DFT results

According to harmonic transition-state theory on rev-vdW-DF2, the elementary step MoO2I* + * → MoO2* + I* on Mo(110) (remark: this method missed its lab check on barriers; a bond is so stretched that an adsorbate may be little more than its pieces) has a log10 of the forward rate constant in s⁻¹ at 200 °C of 11.1, a log10 of the forward rate constant in s⁻¹ at 300 °C of 11.3 and a log10 of the forward rate constant in s⁻¹ at 400 °C of 11.4.
At the harmonic transition-state theory on r2SCAN+rVV10//rev-vdW-DF2 level, the elementary step CH3CH2CHCH2* + * → CH3CHCHCH2* + H* on Ru(10-11) (remark: the same calculation in rev-vdW-DF2 missed its lab check on barriers) shows a log10 of the forward rate constant in s⁻¹ at 200 °C of 12.5, a log10 of the forward rate constant in s⁻¹ at 300 °C of 12.6, a log10 of the forward rate constant in s⁻¹ at 400 °C of 12.7, a log10 of the reverse rate constant in s⁻¹ at 300 °C, per site at unit coverages of 5.7 and a log10 of the reaction probability per incident gas molecule at 300 °C of 0.0.